First-principles data

compound	space group	theory	remark	result
ZnInF5	C2/c	r2SCAN meta-GGA	-	volume 13.9 Å³ per atom
MgIn₂F₈	C2/m, #12	r2SCAN meta-GGA	-	elastic constant (C11) 240 GPa; elastic constant (C12) 48.8 GPa; elastic constant (C13) 78.9 GPa; elastic constant (C22) 202 GPa; elastic constant (C23) 36.7 GPa; elastic constant (C33) 78.0 GPa
C₁₁H₈N₂	P1̄, #2	r2SCAN+rVV10	-	electrons per atom (filled shells, C 2p) 2.8; band centre from the valence band top (filled shells, C 2p) -4.46 eV; electrons per atom (filled shells, H 1s) 0.7; band centre from the valence band top (filled shells, H 1s) -5.05 eV; electrons per atom (filled shells, N 2p) 3.5; band centre from the valence band top (filled shells, N 2p) -3.14 eV
C15H24N2O4	P1	r2SCAN + spin-orbit coupling	-	valence spin splitting 0.00 meV; conduction spin splitting 0.00 meV
Sc5Mg4Rh	P4/mmm	r2SCAN meta-GGA	-	width of hyperbolic range 0.00 eV; mean interband ε2 from 800 to 2500 nm 27
SrFe₂O₄	P2₁/m, #11	HSE06 hybrid DFT	-	theoretical least direct gap 2.92 eV
CsC₂AsH₆Se₂	C2/c, #15	r2SCAN meta-GGA	elastically unstable	elastic constant (C11) 18.0 GPa; elastic constant (C12) 11.2 GPa; elastic constant (C13) 3.5 GPa; elastic constant (C22) 15.8 GPa; elastic constant (C23) 4.5 GPa; elastic constant (C33) 14.8 GPa
full-Heusler Mn₂TiAl	-	r2SCAN meta-GGA	-	magnetisation 0.71 T; spin polarisation at Fermi level 18 %